formula; space group; system; functional; remark; result
amorphous Al2O3 on monolayer MoS2; -; "S atom (bonded to 3 Mo at 2.38 to 2.39 Å; 3.1 Å from the defect's centre; 1.6 Å into the monolayer MoS2 from the interface) at S on O's site (charge 0; 1.0 Å into the amorphous Al2O3 from the interface) in a stack"; PBEsol ΔSCF on HSE06+D3(BJ) geometries; "atoms' shifts narrowly missed their lab check; one small model of the interface"; "S 2p core-level shift from the average line within undefected single-layer MoS2 -0.05 eV; initial-state part of the S 2p shift (relative to the mean line inside the monolayer MoS2 without the defect) -0.07 eV; final-state (screening) part of the S 2p shift (relative to the mean line inside the monolayer MoS2 without the defect) 0.02 eV"
amorphous In-Ga-O with In:Ga = 3:1; -; "O atom (bonded to 3 In; 3.68 Å from the defect) at interstitial H (charge +1; as a hydroxyl; nearest metals Ga at 2.4 Å, In at 2.6 Å, In at 2.7 Å, In at 2.9 Å and In at 3.1 Å)"; r2SCAN; "not checked against measurements; a learned potential made the glass; without the cell's charged background, about 0.2 eV higher per unit of positive charge; with the core hole its sign may differ"; "initial-state ΔBE(O 1s) vs. the O mean in the defect-free film -0.35 eV; defect-induced initial-state shift in the O 1s binding energy of the same atom 0.04 eV"
single Ni impurity atom in low-density glassy SiO2; -; charge +2, Fermi level at mid-gap, mean over cells' lowest sites; HSE06 on r²SCAN geometries; "not checked against measurements; the glass is a bond-switching model"; solution energy referenced to the isolated Ni atom -0.36 eV
the reaction CH3OH* → CH3* + OH* on Rh(111) precovered with 1.3 acac per nm²; -; 1.57 nm² cell, acac: acetylacetonate; r²SCAN+rVV10//rev-vdW-DF2; "the same calculation in rev-vdW-DF2 missed its lab check on clean surfaces' barriers; the slab's lower magnetic state isn't used; the clean surface's cell may differ in width"; ΔETS relative to the clean surface (gas-phase reference for both) -0.07 eV
a-InGaZnO (In:Ga:Zn = 2:3:1); -; "Ga atom (neighbours O at 1.79, 1.81 and 1.90 Å; H at 1.69 Å; nearest metal Ga at 3.11 Å; 1.69 Å from the defect) at an O vacancy holding two H (charge +2; as one H on metal and a hydroxyl; the missing O was bonded to 2 In and 1 Ga; nearest metals Ga at 1.8 Å, In at 2.1 Å, In at 2.5 Å, Ga at 2.9 Å and Zn at 3.1 Å)"; HSE06 on r²SCAN geometries; "such values missed their lab check; a learned potential made the glass; the sign means little, as η is near 1"; "⁷¹Ga NMR quadrupolar coupling parameter C_Q -25.8 MHz; EFG asymmetry parameter η 0.99"
α-cristobalite SiO2(101) with 4.9 single silanols per nm², after adding 2.5 HCl per nm²; -; one impact of a neutral 25 eV Ar atom, incident along the normal, aimed at a point 0.1 Å from the highest Si atom, on a line that passes 1.16 Å from H 0.5 Å above the top and 0.81 Å from O 0.1 Å below the top, slab at 0 K; RPBE on r²SCAN geometries; "not checked against measurements; a longer run might end differently; one trajectory, not a mean"; post-impact energy of the relaxed slab and all species leaving it, kinetic energy excluded, with respect to the original slab and the isolated projectile 0.33 eV
5-atom Mn nucleus on an Al(111) substrate; -; unreacted with the surface; RPBE; "the same calculation in r2SCAN+rVV10 missed its lab check; rests on an intact structure that is metastable against reacting with the surface"; energy change on going from the flat-lying to the heaped or upright form 0.32 eV
interfacial diffusion of Ni at the Cu(111)/β-Si3N4(0001) coincidence interface; -; matched at 9:1 surface cells, rotated by 0°, Si3N4 strained by -0.3% and -0.3%; PBEsol; "the same calculation in r2SCAN missed its lab check; an idealized interface"; "Em(Ni_Cu–V_Cu) along [-101] 1.35 eV; Em(Ni_Cu–V_Cu) along [1-21] 1.35 eV; Em(Ni_i) along [-101], interstitial or interstitialcy 2.36 eV; Em(Ni_i) along [1-21], interstitial or interstitialcy 2.36 eV"
SiOCN (amorphous, 11 at% H, model formula Si40O40N18C10H14); -; reaction Si-C + H2S → Si-SH + H-C of one molecule with one Si-C bond, at one 1.88 Å bond picked as typical, with the attacked Si bonded to 2 O, 1 N and 1 C, and the leaving C to 2 H and 2 Si at angles of 106°, 106° and 129° to the bond; rev-vdW-DF2 on r²SCAN+rVV10 geometries; "barely checked against measurements; the glass is a bond-switching model; probably about 0.2 eV too low, to judge by coupled cluster on molecules"; "ETS (vs. free gas + empty glass) 2.45 eV; ΔE‡ relative to the molecule's lowest minimum beside the bond 1.93 eV"
Ir(100) with adsorbed IrF3; -; -; optB88-vdW//rev-vdW-DF2; the same calculation in rev-vdW-DF2 missed its lab check; "adsorption energy E_ads (negative = bound) -4.47 eV; E_form (ref. Ir(s), HF(g), H2(g)) 0.76 eV"
H/Ge(001)-(2×1); -; "reaction SiHCl3(g) + H* → SiHCl2* + HCl(g) (exchange with a surface group; the molecule's Si atom gives one of its own H atoms to the leaving group, and takes the surface's) at a surface Sn atom next to Ge, 2.56 nm² cell"; r²SCAN+rVV10; not checked against measurements; "E_ads before reaction (negative = bound) -0.31 eV; energy of reaction between isolated reactants and isolated products 0.40 eV; energy of reaction from isolated reactants to adsorbed products, before any product desorbs 0.25 eV; energy needed to release the adsorbed product into the gas phase 0.16 eV"
a-InGaZnO4 (cooling rate 3 K/ps); -; hydroxyl's O at an O vacancy holding two H (charge +2); LAK ΔSCF on r²SCAN geometries; "a learned potential made the glass; without the cell's charged background, about 0.2 eV higher per unit of positive charge; some sites include a lasting rearrangement of the glass"; "O 1s ⟨ΔEb⟩ over 8 sites (zero at the mean O binding energy of the film without defects) 1.53 eV; shift in O 1s core-electron binding energy (ΔCEBE) from the O average of the film without defects, minimum of 8 sites 0.73 eV; O 1s BE shift vs. the defect-free film's O mean (highest of 8 sites) 2.11 eV"
hexagonal La2O3; P-3m1; Al on La's site next to Al on La's site, charge 0; r2SCAN; such values missed their lab check; "mean initial-state O 1s binding energy shift of 2 atoms at 1.3 Å from the defect centre, relative to the pristine crystal 0.57 eV; mean initial-state O 1s binding energy shift of 4 atoms at 2.7 Å from the defect centre, relative to the pristine crystal 0.24 eV; initial-state O 1s core-level binding energy shift relative to the pristine crystal, averaged over 2 atoms at 3.9 Å from the defect center (lower value of 2 inequivalent site types at that distance) -0.30 eV; initial-state O 1s core-level binding energy shift relative to the pristine crystal for an atom 3.9 Å from the defect center (higher value of 2 inequivalent site types at that distance) -0.24 eV; mean initial-state O 1s binding energy shift of 2 atoms at 4.9 Å from the defect centre, relative to the pristine crystal -0.30 eV"
outward diffusion of F at the Si/Ti-terminated Ti5Si3(0001) surface; -; the most weakly bound atom of an adsorbed layer of 10.4 F atoms/nm² (5 per cell), with the others left on the surface, from its most stable site 2.15 to 4.3 Å deep to that up to 2.15 Å deep; BEEF-vdW + harmonic transition-state theory on rescaled rev-vdW-DF2 geometries and vibrations; not checked against measurements; "common logarithm of the first-order rate constant (s⁻¹) at 200 °C 1.9; common logarithm of the first-order rate constant (s⁻¹) at 300 °C 3.8; common logarithm of the first-order rate constant (s⁻¹) at 400 °C 5.1"
CH2NH2 on the (101) face of Al/Cu-terminated θ-CuAl2; -; -; r²SCAN+rVV10//rev-vdW-DF2; the same calculation in rev-vdW-DF2 missed its lab check; energy of formation from CH4(g), NH3(g) and H2(g) 0.54 eV
cubic (zinc-blende) ZnS(110) with a 1:1 H2S:top-layer Zn ratio, one third of the H2S split to SH + H; -; "N atom (in C5H16NSi, which has no bond to the surface; bonded to H, 2 C and Si; donating an H bond to S) of reacted SiMe3(NMe2) (turned into C5H16NSi (with H from the slab, with no bond to the surface)), coverage 0.82 per nm²"; HSE06 ΔSCF on r²SCAN+rVV10 geometries; "its lab check passed, but had no case like this; the surface is metastable, as it has a lower form; other products may be lower"; N 1s core-level binding energy (CLBE, from the surface's pre-adsorption vacuum level, aligned to one measured peak) 406.45 eV